{"compound": "orthorhombic NaLiS", "space_group": "No. 62", "method": "DFT-r2SCAN", "energy offset between the first and second valence bands [eV]": 0.00}
{"compound": "monoclinic EuThPd2", "space_group": "No. 11", "method": "DFT-r2SCAN", "Bader volume averaged over Eu sites [Å³]": 21.9, "Bader volume averaged over Th sites [Å³]": 23.9, "Bader volume averaged over Pd sites [Å³]": 27.2}
{"compound": "orthorhombic Ca3Cu2Sn3", "space_group": "No. 63", "method": "DFT-r2SCAN", "Cu-site Vzz [×10²¹ V/m²]": 2.04, "quadrupole asymmetry parameter for copper": 0.54, "magnitude of e²qQ/h at the Cu site [MHz]": 10.9, "highest Cu NQR frequency [MHz]": 5.69}
{"compound": "AgPb2US5", "space_group": "Cmc21", "method": "r2SCAN+rVV10", "magnetic moment per atom [Bohr magnetons per atom]": 0.0}